Calculated properties

a shorted capacitor of tetragonal (P4mm) BaTiO3 (001) between SrO-ended SrRuO3(001) electrodes, 9 cation planes thick, ending in TiO2, cubic perovskite SrRuO3 strained to fit the film, abrupt single-domain model, polarity named as it started, at the interface that the polarization points away from / r2SCAN+rVV10 (remark: not checked against measurements; the film lost most of its polarization as it relaxed) / areal density of Ti(film)–Sr(electrode) contacts 25.4 per nm² / shortest contact distance between film Ti and electrode Sr atoms 3.39 Å / mean separation of film Ti and electrode Sr atoms in contact across the interface 3.39 Å / areal density of Ba(film)–Sr(electrode) contacts 6.4 per nm² / shortest contact distance between film Ba and electrode Sr atoms 3.90 Å / mean separation of film Ba and electrode Sr atoms in contact across the interface 3.90 Å